First-principles data

Ba₂LaFeO₆ (Fm3̄m) | EV93 (remark: not the ground state) | calculated band gap 0.72 eV
Hf₂NiAl (Pmm2) | HISS | calculated band gap 0.00 eV
monoclinic ZrMo₂O₈ (C2/c), -2.4% uniaxial strain along [010] | mTASK | calculated band gap 3.90 eV
Ti4RuAlC2 (P-6m2) | HSE12s | calculated band gap 0.00 eV
ZrSe2 (R-3m) | rVV10 | calculated band gap 0.21 eV; vs lab value: ZrSe2 (1T, P-3m1): band gap = 1.1 eV
Zr2PbGeS6Se2 (Cm), at 6 GPa | r2SCAN+D3(BJ) | calculated band gap 0.55 eV
Mg₂SiO₄ (Cmc2₁), at 20 GPa | DFT-HSE06 | calculated band gap 7.81 eV; vs lab value: Mg2SiO4 (forsterite, Pnma) at ambient pressure: band gap = 8.8 eV (298 K, approximate value)
Fe₅As (Cmmm) | PBEsol+DMFT | calculated band gap 0.00 eV
SrCoO₆I (P312) | PBEsol+U | calculated band gap 2.46 eV
Sr₆ZrSe₈ (Fm3̄m) | DSH | calculated band gap 3.55 eV
MgTiIrAl (F4̄3m) | DFT-HSE06 | calculated band gap 1.62 eV
K₂FBr (R3̄m) | DD-RSH-CAM | calculated band gap 7.63 eV
MgRuO₄ (Pnc2), +1.6% biaxial strain in the (001) plane, other dimensions held | PBEsol+DMFT | calculated band gap 0.00 eV
Lu2SbTe (C2/m) | DFT-HSE06 | calculated band gap 0.00 eV
Ta₂WRu (F4̄3m) | DFT-PBEsol | calculated band gap 0.00 eV
Ga2AlPSb2 (I-4m2), on the lattice of Ga2AlPAs2 | BLYP | calculated band gap 0.52 eV